{"formula": "tetragonal lanthanum rhodium gold carbide (La2RhAuC)", "sg": "#123", "xc": "DFT (PBEsol)", "in-plane ρ0 × λ (⊥ c) [10⁻¹⁶ Ω m²]": 16.80, "ρλ along the c-axis [10⁻¹⁶ Ω m²]": 13.65, "VRH Poisson's ratio": 0.328, "polycrystalline longitudinal sound velocity [km/s]": 4.163, "S-wave velocity of the polycrystalline material [km/s]": 2.108, "Debye temperature (elastic) [K]": 253.3}
{"formula": "hexagonal barium gallium silicide (BaGaSi)", "sg": "#187", "case": "with the lattice vectors of BaCuSi", "xc": "SG4", "in-plane ρ0 × λ (⊥ c) [10⁻¹⁶ Ω m²]": 15.37, "ρλ along the c-axis [10⁻¹⁶ Ω m²]": 44.40}
{"formula": "tetragonal intermetallic Ti2ZrNi", "sg": "#123", "case": "with the lattice vectors of Ti2NbNi", "xc": "DFT (PBEsol)", "in-plane ρ0 × λ (⊥ c) [10⁻¹⁶ Ω m²]": 8.161, "ρλ along the c-axis [10⁻¹⁶ Ω m²]": 18.85}
{"formula": "rhombohedral intermetallic Ca2CuZn3", "sg": "#166", "xc": "DFT (PBEsol)", "in-plane ρ0 × λ (⊥ c) [10⁻¹⁶ Ω m²]": 9.873, "ρλ along the c-axis [10⁻¹⁶ Ω m²]": 13.58, "VRH Poisson's ratio": 0.281, "polycrystalline longitudinal sound velocity [km/s]": 4.421, "S-wave velocity of the polycrystalline material [km/s]": 2.441, "Debye temperature (elastic) [K]": 306.5}
{"formula": "tetragonal ordered Zr0.5Hf1.5Ta", "sg": "#123", "xc": "DFT (PBEsol)", "in-plane ρ0 × λ (⊥ c) [10⁻¹⁶ Ω m²]": 4.779, "ρλ along the c-axis [10⁻¹⁶ Ω m²]": 11.86, "VRH Poisson's ratio": 0.429}
{"formula": "RuPt2", "sg": "I4/mmm", "xc": "DFT (PBEsol)", "in-plane ρ0 × λ (⊥ c) [10⁻¹⁶ Ω m²]": 4.093, "ρλ along the c-axis [10⁻¹⁶ Ω m²]": 6.182}
{"formula": "tetragonal barium platinum tin germanide (BaPtSnGe2)", "sg": "#107", "xc": "DFT (PBEsol)", "in-plane ρ0 × λ (⊥ c) [10⁻¹⁶ Ω m²]": 15.20, "ρλ along the c-axis [10⁻¹⁶ Ω m²]": 21.97, "VRH Poisson's ratio": 0.297, "polycrystalline longitudinal sound velocity [km/s]": 3.928, "S-wave velocity of the polycrystalline material [km/s]": 2.110, "Debye temperature (elastic) [K]": 247.0}
{"formula": "tetragonal intermetallic YAgZnAl2", "sg": "#107", "xc": "DFT (PBEsol)", "in-plane ρ0 × λ (⊥ c) [10⁻¹⁶ Ω m²]": 12.72, "ρλ along the c-axis [10⁻¹⁶ Ω m²]": 13.73, "VRH Poisson's ratio": 0.298, "polycrystalline longitudinal sound velocity [km/s]": 5.137, "S-wave velocity of the polycrystalline material [km/s]": 2.755, "Debye temperature (elastic) [K]": 344.9}
{"formula": "tetragonal intermetallic TiIrCu", "sg": "#107", "case": "with the lattice vectors of TiNiCu", "xc": "r2SCAN meta-GGA", "in-plane ρ0 × λ (⊥ c) [10⁻¹⁶ Ω m²]": 30.04, "ρλ along the c-axis [10⁻¹⁶ Ω m²]": 86.34}
{"formula": "tetragonal magnesium lanthanum palladium silicide (MgLaPdSi2)", "sg": "#119", "xc": "DFT (PBEsol)", "in-plane ρ0 × λ (⊥ c) [10⁻¹⁶ Ω m²]": 21.21, "ρλ along the c-axis [10⁻¹⁶ Ω m²]": 24.41, "VRH Poisson's ratio": 0.238, "polycrystalline longitudinal sound velocity [km/s]": 5.736, "S-wave velocity of the polycrystalline material [km/s]": 3.364, "Debye temperature (elastic) [K]": 417.6}
{"formula": "tetragonal barium ruthenium rhodium phosphide (BaRuRhP2)", "sg": "#119", "xc": "DFT (PBEsol)", "in-plane ρ0 × λ (⊥ c) [10⁻¹⁶ Ω m²]": 16.65, "ρλ along the c-axis [10⁻¹⁶ Ω m²]": 33.15, "VRH Poisson's ratio": 0.264, "polycrystalline longitudinal sound velocity [km/s]": 5.041, "S-wave velocity of the polycrystalline material [km/s]": 2.856, "Debye temperature (elastic) [K]": 352.5}
{"formula": "tetragonal intermetallic Zn2AuCu", "sg": "#123", "case": "with the lattice vectors of Pt2AuCu", "xc": "DFT (PBEsol)", "in-plane ρ0 × λ (⊥ c) [10⁻¹⁶ Ω m²]": 7.946, "ρλ along the c-axis [10⁻¹⁶ Ω m²]": 8.944}
{"formula": "hexagonal yttrium copper phosphide (YCuP)", "sg": "#187", "xc": "optPBE-vdW", "in-plane ρ0 × λ (⊥ c) [10⁻¹⁶ Ω m²]": 15.39, "ρλ along the c-axis [10⁻¹⁶ Ω m²]": 14.65}
{"formula": "rock-salt HfN", "sg": "Fm-3m", "case": "-0.8% uniaxial strain along [111]", "xc": "r2SCAN meta-GGA", "in-plane ρ0 × λ (⊥ c) [10⁻¹⁶ Ω m²]": 6.546, "ρλ along the c-axis [10⁻¹⁶ Ω m²]": 6.685, "strain energy per atom [meV/atom]": 0.740, "uniaxial stress σ (positive in tension) [GPa]": -2.555}
{"formula": "hexagonal intermetallic AgZn5", "sg": "#189", "xc": "DFT (PBEsol)", "in-plane ρ0 × λ (⊥ c) [10⁻¹⁶ Ω m²]": 17.45, "ρλ along the c-axis [10⁻¹⁶ Ω m²]": 11.11, "VRH Poisson's ratio": 0.283, "polycrystalline longitudinal sound velocity [km/s]": 4.534, "S-wave velocity of the polycrystalline material [km/s]": 2.495, "Debye temperature (elastic) [K]": 341.4}
{"formula": "Pd", "sg": "Fm-3m", "case": "+0.8% uniaxial strain along [111]", "xc": "r2SCAN-L", "in-plane ρ0 × λ (⊥ c) [10⁻¹⁶ Ω m²]": 4.424, "ρλ along the c-axis [10⁻¹⁶ Ω m²]": 4.854, "strain energy per atom [meV/atom]": -0.458, "uniaxial stress σ (positive in tension) [GPa]": 1.233}
{"formula": "hexagonal lanthanum copper arsenide (LaCuAs)", "sg": "#187", "xc": "r2SCAN meta-GGA", "in-plane ρ0 × λ (⊥ c) [10⁻¹⁶ Ω m²]": 17.18, "ρλ along the c-axis [10⁻¹⁶ Ω m²]": 18.87}
{"formula": "Ca2Rh", "sg": "I4/mmm", "xc": "r2SCAN meta-GGA", "in-plane ρ0 × λ (⊥ c) [10⁻¹⁶ Ω m²]": 15.17, "ρλ along the c-axis [10⁻¹⁶ Ω m²]": 15.21}
{"formula": "Ca2PtCu3", "sg": "R-3m", "xc": "DFT (PBEsol)", "in-plane ρ0 × λ (⊥ c) [10⁻¹⁶ Ω m²]": 15.77, "ρλ along the c-axis [10⁻¹⁶ Ω m²]": 18.39, "VRH Poisson's ratio": 0.340, "polycrystalline longitudinal sound velocity [km/s]": 4.263, "S-wave velocity of the polycrystalline material [km/s]": 2.100, "Debye temperature (elastic) [K]": 274.0}
{"formula": "tetragonal intermetallic TaNbZnNi", "sg": "#99", "xc": "r2SCAN meta-GGA", "in-plane ρ0 × λ (⊥ c) [10⁻¹⁶ Ω m²]": 7.795, "ρλ along the c-axis [10⁻¹⁶ Ω m²]": 12.70}
{"formula": "tetragonal intermetallic Pt2Au", "sg": "#139", "xc": "r2SCAN meta-GGA", "in-plane ρ0 × λ (⊥ c) [10⁻¹⁶ Ω m²]": 6.254, "ρλ along the c-axis [10⁻¹⁶ Ω m²]": 7.787}
{"formula": "tetragonal intermetallic RuRh3", "sg": "#123", "xc": "r2SCAN meta-GGA", "in-plane ρ0 × λ (⊥ c) [10⁻¹⁶ Ω m²]": 3.553, "ρλ along the c-axis [10⁻¹⁶ Ω m²]": 4.497}
{"formula": "tetragonal strontium gold copper silicide (SrAuCuSi2)", "sg": "#119", "xc": "DFT (PBEsol)", "in-plane ρ0 × λ (⊥ c) [10⁻¹⁶ Ω m²]": 15.26, "ρλ along the c-axis [10⁻¹⁶ Ω m²]": 10.97, "VRH Poisson's ratio": 0.268, "polycrystalline longitudinal sound velocity [km/s]": 4.782, "S-wave velocity of the polycrystalline material [km/s]": 2.693, "Debye temperature (elastic) [K]": 339.6}
{"formula": "tetragonal ordered ZrAl0.5In0.5", "sg": "#139", "case": "with the lattice vectors of Zr2ZnIn", "xc": "DFT (PBEsol)", "in-plane ρ0 × λ (⊥ c) [10⁻¹⁶ Ω m²]": 9.503, "ρλ along the c-axis [10⁻¹⁶ Ω m²]": 22.13}